Calculated properties

## Ca₃Ag₂ [P4/mbm, no. 127], (1 0 0) slab, film thickness 8.0 Å
r²SCAN+SOC results
remark: doubtful
electronic density of states near the Fermi level (within about 0.2 eV): 0.830 states/eV per atom

## BaSr₈Ca₄, (100) film, approximately 7 Å thick, indexed in the ordered unit cell, with Eu on the outermost Ca sites
EV93 results
electronic density of states near the Fermi level (within about 0.2 eV): 1.242 states/eV per atom
spin polarization ratio near the Fermi energy: 11.44 %
largest atomic spin magnetic moment: 6.783 μB